Compound, Symmetry, System, Method, Remark, Result, lab value
cubic stannous telluride, -, +2% [110] uniaxial strain, PBEsol, "doubtful: the k-mesh, or the interpolation on it, may be too coarse; without LO-TO splitting", highest zone-center phonon 32 cm-1, "unstrained SnTe (rock salt, Fm-3m): zone-centre TO phonon 3.2 meV, or 25.8 cm⁻¹ (4 K)"
CsNbOBrCl3, No. 1, -, DD-r²SCANH, -, calculated band gap 4.8 eV, -
cadmium carbodiimide, No. 166, -, PBEsol, doubtful: two programs disagree under PBEsol, lattice thermal conductivity across the c axis at 300 K 5.587 W/(m K), -
Sc2Pd4ZnGa, P4/mmm, -, r²SCAN+rVV10, -, density of states within about 0.2 eV of the Fermi level 0.510 states/eV per atom, -
Ca2SbN3, C2/c, -, HSEsol, -, calculated smallest direct gap 2.544 eV, -
hafnium zirconium niobium telluride HfZrNbTe6, No. 156, -, LDA, -, density of states within about 0.2 eV of the Fermi level 0.496 states/eV per atom, -
InGa3BBi5, R3m, -, r²SCAN, -, density 7.378 g/cm³; mean distance to the nearest neighbour 2.664 Å; lattice constant a 4.426 Å; lattice constant c 54.90 Å; mean distance from the Bi site to its first shell of neighbours 2.726 Å, -
barium strontium calcium fluoride BaSrCaF6, No. 44, -, PBEsol, doubtful, hole mass (harmonic mean over directions) 3.727 m_e, -